{"formula": "C19H20INO3", "sg": "P1, triclinic", "xc": "r2SCAN+rVV10", "44 component of the elastic stiffness tensor in Voigt notation [GPa]": 3.3, "55 component of the elastic stiffness tensor in Voigt notation [GPa]": 6.3, "66 component of the elastic stiffness tensor in Voigt notation [GPa]": 15.5, "14 component of the elastic stiffness tensor in Voigt notation [GPa]": -0.6, "15 component of the elastic stiffness tensor in Voigt notation [GPa]": -1.5, "16 component of the elastic stiffness tensor in Voigt notation [GPa]": 18.4}